Simulation summary

pentatungsten trisilicide (#140), (101)-oriented single crystal, current in the (101) plane at 90° to [11$\bar{1}$], completely diffuse boundary scattering at the surfaces by r2SCAN + a Boltzmann size-effect model (remark: not checked against measurements; its bulk resistivity comes from a calculation that missed its lab check) -> thin-film resistivity at 295 K and 5 nm thickness 60.0 μΩ cm, thin-film resistivity at 295 K and 10 nm thickness 52.5 μΩ cm, thin-film resistivity at 295 K and 20 nm thickness 48.9 μΩ cm
Cu$_{2}$As (#129), monocrystalline, zero surface specularity, mean over crystallographic orientations by PBEsol + a Boltzmann size-effect model (remark: not checked against measurements; its bulk resistivity comes from a calculation that missed its lab check) -> thin-film resistivity at 295 K and 5 nm thickness 22.8 μΩ cm, thin-film resistivity at 295 K and 10 nm thickness 17.9 μΩ cm, thin-film resistivity at 295 K and 20 nm thickness 15.3 μΩ cm, thin-film resistivity at 295 K and 50 nm thickness 13.8 μΩ cm
Al2CuMg (Cmcm), (111) top surface, current in that plane and perpendicular to [1-10], single crystal with fully diffuse surfaces by r2SCAN + a Boltzmann size-effect model (remark: not checked against measurements; its bulk resistivity comes from a calculation that missed its lab check) -> thin-film resistivity at 295 K and 5 nm thickness 18.0 μΩ cm, thin-film resistivity at 295 K and 10 nm thickness 11.9 μΩ cm, thin-film resistivity at 295 K and 20 nm thickness 8.61 μΩ cm
CuBe (Pm-3m), averaged over orientations, single crystal with fully diffuse surfaces by RPBE + a Boltzmann size-effect model (remark: not checked against measurements; its bulk resistivity comes from a calculation that missed its lab check) -> thin-film resistivity at 295 K and 5 nm thickness 10.5 μΩ cm, thin-film resistivity at 295 K and 10 nm thickness 7.57 μΩ cm, thin-film resistivity at 295 K and 20 nm thickness 5.96 μΩ cm, thin-film resistivity at 295 K and 50 nm thickness 4.98 μΩ cm